DFT results

## interstitial N2 molecule in a-InGaO with In:Ga = 2:1
HSE06 (relaxed in HSE06) results
remark: a learned potential made the glass; not checked against measurements; a lower hop is often missed; one hop doesn't show how mobile it is
site-to-site standard deviation of the lowest activation energy for a single N2 hop (sites beside voids, charge 0): 0.62 eV

## interstitial O2 molecule in a-GaZnO with Ga:Zn = 5:1
DD-PBE0 results
remark: a learned potential made the glass; not checked against measurements; it may sooner change its charge at most sites; a lower hop is often missed; one hop doesn't show how mobile it is
site-to-site standard deviation of the lowest activation energy for a single O2 hop (sites beside voids, charge 0): 1.00 eV

## molecule of O2 occupying an interstice of an amorphous InGaZnO4 network quenched at 270 kelvin per picosecond
DD-PBE0 results
remark: a learned potential made the glass; not checked against measurements; it may sooner change its charge at most sites; a lower hop is often missed; one hop doesn't show how mobile it is
site-to-site standard deviation of the lowest activation energy for a single O2 hop (sites beside voids, charge 0): 1.54 eV

## interstitial O2 molecule in a-InGaO with In:Ga = 1:2
DD-PBE0 results
remark: a learned potential made the glass; not checked against measurements; it may sooner change its charge at most sites; a lower hop is often missed; one hop doesn't show how mobile it is; the sites that gave a value needn't be typical
site-to-site standard deviation of the lowest activation energy for a single O2 hop (sites beside voids, charge 0): 0.91 eV